{"formula": "Au", "sg": "Fm-3m", "case": "vanadium (V, which isn't a vacancy) on Au's site next to a vacancy of Au, in the lowest form on its migration path", "xc": "DFT-PBEsol", "remark": "this method missed its lab check", "relaxation volume [Å³]": -9.2}
{"formula": "diamond cubic Si", "sg": "Fd-3m", "case": "Ga on Si's site next to interstitial Na, in its lowest form at each charge", "xc": "DFT (r2SCAN)", "relaxation volume (charge 0) [Å³]": 17.0, "slope of the formation energy with tensile biaxial strain in the (001) plane (charge 0) [meV/%]": -130, "slope of the formation energy with tensile strain under uniaxial stress along [110] (charge 0, minimum over orientations) [meV/%]": -62, "slope of the formation energy with tensile strain under uniaxial stress along [110] (charge 0, maximum over orientations) [meV/%]": -59}
{"formula": "TiSi (titanium monosilicide)", "sg": "Pnma, #62", "case": "diffusion of interstitial B, highest TS for [010] diffusion, B coordination: 2 Ti + 2 Si", "xc": "DFT (r2SCAN)", "remark": "rough, from a coarse k-mesh", "relaxation volume [Å³]": 10.2}
{"formula": "C (carbon)", "sg": "Fd-3m, #227", "case": "Hf(i), in the energetically most favorable arrangement on its migration route", "xc": "hybrid DFT (HSE06)", "remark": "a rival form or path lies close; the same calculation in r2SCAN missed its lab check", "relaxation volume (charge 0) [Å³]": 26.1}
{"formula": "alpha-quartz silicon(IV) oxide", "case": "nearest-neighbor N(O)–V(O) pair, in the energetically most favorable arrangement on its migration route", "xc": "DFT-PBEsol", "remark": "a rival form or path lies close; not checked against measurements", "relaxation volume (charge -1, Fermi level at the valence band top) [Å³]": -2.4, "relaxation volume (charge -1, Fermi level at the conduction band bottom) [Å³]": -15.0}
{"formula": "rhombohedral perovskite lanthanum aluminum oxide", "case": "C(i), in the energetically most favorable arrangement on its migration route", "xc": "DFT (r2SCAN)", "remark": "rough, as the host's stress is far from linear; a rival form or path lies close; depends on the cell's size; not checked against measurements", "relaxation volume (charge +4, Fermi level at the valence band top) [Å³]": 22.0, "relaxation volume (charge +4, Fermi level at the conduction band bottom) [Å³]": 18.2}
{"formula": "InGaZnO4 (indium gallium zinc oxide)", "sg": "P2/m, #10", "case": "nearest-neighbor Li(Zn)–Sn(In) pair, cation-ordered supercell, global-minimum configuration found per charge state", "xc": "DD-r2SCAN", "remark": "not checked against measurements", "relaxation volume (charge 0) [Å³]": -4.2, "slope of the formation energy with tensile biaxial strain in the (001) plane (charge 0) [meV/%]": 55, "slope of the formation energy with tensile strain under uniaxial stress along [100] (charge 0) [meV/%]": 15}
{"formula": "monoclinic ZrO2", "sg": "P21/c", "case": "Si on Zr's site next to interstitial F, in its lowest form at each charge", "xc": "DFT (r2SCAN)", "remark": "not checked against measurements", "relaxation volume (charge -1, Fermi level at the valence band top) [Å³]": 18.2, "relaxation volume (charge -1, Fermi level at the conduction band bottom) [Å³]": 18.1, "slope of the formation energy with tensile biaxial strain in the (001) plane (charge -1, Fermi level at the valence band top) [meV/%]": -131, "slope of the formation energy with tensile strain under uniaxial stress along [100] (charge -1, Fermi level at the valence band top) [meV/%]": -131}
{"formula": "3C-carborundum", "sg": "F-43m, #216", "case": "Cl(i), in the energetically most favorable arrangement on its migration route", "xc": "DFT (r2SCAN)", "remark": "a rival form or path lies close; not checked against measurements", "relaxation volume (charge +1, Fermi level at the valence band top) [Å³]": 18.0, "relaxation volume (charge +1, Fermi level at the conduction band bottom) [Å³]": 17.5}
{"formula": "alpha-aluminium oxide", "sg": "R-3c, #167", "case": "Y(Al), charge-state-specific ground-state geometry", "xc": "DFT (r2SCAN)", "remark": "not checked against measurements", "relaxation volume (charge 0) [Å³]": 13.2, "slope of the formation energy with tensile biaxial strain in the (001) plane (charge 0) [meV/%]": -435, "slope of the formation energy with tensile strain under uniaxial stress along [100] (charge 0) [meV/%]": -153}
{"formula": "zinc-blende SiGe", "sg": "F-43m", "case": "Ga on Si's site next to interstitial H, an ordered alloy, in its lowest form at each charge", "xc": "DD-r2SCAN", "remark": "not checked against measurements", "relaxation volume (charge 0) [Å³]": 12.4, "slope of the formation energy with tensile biaxial strain in the (001) plane (charge 0, minimum over orientations) [meV/%]": -88, "slope of the formation energy with tensile biaxial strain in the (001) plane (charge 0, maximum over orientations) [meV/%]": -86, "slope of the formation energy with tensile strain under uniaxial stress along [110] (charge 0, minimum over orientations) [meV/%]": -53, "slope of the formation energy with tensile strain under uniaxial stress along [110] (charge 0, maximum over orientations) [meV/%]": -32}
{"formula": "zinc-blende gallium monophosphide", "sg": "F-43m, #216", "case": "Li(i), in the energetically most favorable arrangement on its migration route", "xc": "DFT (r2SCAN)", "remark": "not checked against measurements", "relaxation volume (charge +1, Fermi level at the valence band top) [Å³]": 8.8, "relaxation volume (charge +1, Fermi level at the conduction band bottom) [Å³]": 5.7}
{"formula": "HfAl", "sg": "Cmcm, #63", "case": "Hf(i), most stable open-site configuration found, dumbbells excluded", "xc": "DFT (r2SCAN)", "relaxation volume (96-site supercell) [Å³]": 24.6}
{"formula": "face-centered cubic metallic rhodium", "case": "defect pair of substitutional vanadium and a monovacancy, in the energetically most favorable arrangement on its migration route", "xc": "RPBE", "remark": "a rival form or path lies close; the same calculation in PBEsol missed its lab check", "relaxation volume [Å³]": -5.8}
{"formula": "RhAl (rhodium aluminide)", "sg": "Pm-3m, #221", "case": "diffusion of interstitial F, highest-energy TS for 3D migration, F coordination: 3 Al + 2 Rh", "xc": "DFT (r2SCAN)", "remark": "rough, from a coarse k-mesh", "relaxation volume [Å³]": 14.8}
{"formula": "2H-aluminium nitride", "case": "nearest-neighbor S(N)–V(N) pair, in the energetically most favorable arrangement on its migration route", "xc": "DD-r2SCAN", "remark": "the pair may not be bound; a rival form or path lies close; not checked against measurements", "relaxation volume (charge +2, Fermi level at the valence band top) [Å³]": 11.5, "relaxation volume (charge +2, Fermi level at the conduction band bottom) [Å³]": 25.5}
{"formula": "tetragonal moly disilicide", "case": "Hf(Mo)", "xc": "DFT (r2SCAN)", "remark": "not checked against measurements", "relaxation volume [Å³]": 6.8, "slope of the formation energy with tensile biaxial strain in the (001) plane [meV/%]": -90, "slope of the formation energy with tensile strain under uniaxial stress along [100] [meV/%]": -34}
{"formula": "β-Ga2O3", "sg": "C2/m", "case": "Rh on Ga's site, in its lowest form at each charge", "xc": "DD-r2SCAN", "remark": "not checked against measurements", "relaxation volume (charge +1, Fermi level at the valence band top) [Å³]": 1.4, "relaxation volume (charge +1, Fermi level at the conduction band bottom) [Å³]": 8.6}
{"formula": "B3 aluminium arsenide", "case": "O(i), in the energetically most favorable arrangement on its migration route", "xc": "hybrid DFT (HSE06)", "remark": "a rival form or path lies close; not checked against measurements", "relaxation volume (charge 0) [Å³]": 13.2}
{"formula": "Co (cobalt metal)", "sg": "P63/mmc, #194", "case": "diffusion of interstitial B, ferromagnetic, at the highest saddle for diffusion within the (001) plane, B next to 6 Co", "xc": "RPBE", "remark": "rough, from a coarse k-mesh", "relaxation volume [Å³]": 9.5}
{"formula": "HfSiO4", "sg": "I41/amd", "case": "interstitial P, in the lowest form on its migration path", "xc": "DFT (r2SCAN)", "remark": "not checked against measurements", "relaxation volume (charge -1, Fermi level at the valence band top) [Å³]": 15.2, "relaxation volume (charge -1, Fermi level at the conduction band bottom) [Å³]": 11.3}
{"formula": "HfO2 (hafnium dioxide)", "sg": "Pca21, #29", "case": "nearest-neighbor C(O)–C(O) pair, charge-state-specific ground-state geometry", "xc": "DFT (r2SCAN)", "remark": "not checked against measurements", "relaxation volume (charge +1, Fermi level at the valence band top) [Å³]": 7.2, "relaxation volume (charge +1, Fermi level at the conduction band bottom) [Å³]": 9.0}
{"formula": "zinc-blende gallium monoarsenide", "sg": "F-43m, #216", "case": "P(i), in the energetically most favorable arrangement on its migration route", "xc": "DFT (r2SCAN)", "remark": "this method missed its lab check", "relaxation volume (charge -1, Fermi level at the valence band top) [Å³]": 25.0, "relaxation volume (charge -1, Fermi level at the conduction band bottom) [Å³]": 7.3}
{"formula": "quartz-type germanium oxide", "case": "Y(Ge), charge-state-specific ground-state geometry", "xc": "DD-r2SCAN", "remark": "not checked against measurements", "relaxation volume (charge -1, Fermi level at the valence band top) [Å³]": 22.6, "relaxation volume (charge -1, Fermi level at the conduction band bottom) [Å³]": 15.0, "slope of the formation energy with tensile biaxial strain in the (001) plane (charge -1, Fermi level at the valence band top) [meV/%]": -82, "slope of the formation energy with tensile strain under uniaxial stress along [100] (charge -1, Fermi level at the valence band top, minimum over orientations) [meV/%]": -54, "slope of the formation energy with tensile strain under uniaxial stress along [100] (charge -1, Fermi level at the valence band top, maximum over orientations) [meV/%]": 19}